We ran r²SCAN+rVV10 on rhombohedral Sr(CF₄)₆(PF₆)₂ (R-3) and found that its lattice energy is 152.2 kJ/mol.